Sr$_{3}$CdO$_{4}$ (Pm$\bar{3}$m) by AFQMC on the volume (against r2SCAN) → correction by AFQMC to the volume -0.9 %
Na3WN3 (Cmcm) by the learned potential PET-MAD, at its own relaxed structure and not DFT's → volume, as a learned potential alone relaxes it 15.67 Å³ per atom, formation energy, as a learned potential alone relaxes it -0.600 eV per atom, energy above rivals, as a learned potential alone relaxes it 11 meV per atom
LuOF (R-3m) by DD-r2SCANH with spin-orbit coupling → calculated band gap 8.55 eV
Ni$_{5}$MnO$_{8}$ (C2/m) by r2SCAN+U → volume 9.9 Å³ per atom